Computed values

HSE06 hybrid DFT predicts that monoclinic (P21/c) Hf0.5Zr0.5O2 with Ca on 6.25% of the cation sites and Nb on 12.5% of the cation sites (stress-free, one quasi-random Hf13Zr13Nb4Ca2O64 cell) (remark: not checked against measurements) has a computed band-gap energy (counting any defect levels) of 4.6 eV.
HSE06 hybrid DFT predicts that hexagonal wurtzite AlN with a cation-site Ti fraction of 2.08% and an anion-site C fraction of 2.08% (zero pressure, one Al47TiCN47 SQS) (remark: this method missed its lab check) has a computed band-gap energy (counting any defect levels) of 5.0 eV.